First-principles data

Q: What does HSE06 at r²SCAN's lattice give for substitutional Au next to substitutional C in diamond cubic Si (charge 0, Cs but nearly C3v symmetry, local vibrational mode: the highest of 2)?
A: The harmonic wavenumber (64-site cell, one k-point) is 673 cm-1.

Task: estimate the PBEsol at r²SCAN's lattice result for a N dopant on an O site next to a Sr dopant on a Hf site in monoclinic HfO₂ (charge +2, at a 3-fold site of O, C1 symmetry, local vibrational mode: the highest of 2, mainly a stretch of O-N) (remark: its lab check passed, but had no case like this).
Answer: harmonic wavenumber (96-site cell, one k-point) 1119 cm-1

Task: estimate the DFT-PBEsol result for the band of the antisymmetric N-C stretch of CH3 bonded to N (mixed with the rock of CH3 bonded to N; the higher in wavenumber of 2 such; one mode per cell) at the reacting site after the step O-H* + HfCp(NMe2)3 → O-Hf(C5H5)(NMe2)2* + HNMe2 on α-cristobalite SiO2(101) with 4.9 single silanols per nm² (1.6 nm² cell) (remark: such values missed their lab check in r2SCAN+rVV10; the product may have lower forms).
Answer: harmonic wavenumber 1171 cm-1

Task: estimate the RPBE at r²SCAN's lattice result for a Mg dopant on a Si site next to a vacancy on the N sublattice in beta-Si₃N₄ (charge -1, Cs symmetry, local vibrational mode: the highest of 2, mostly of atoms other than the defect's Mg).
Answer: harmonic wavenumber 1188 cm-1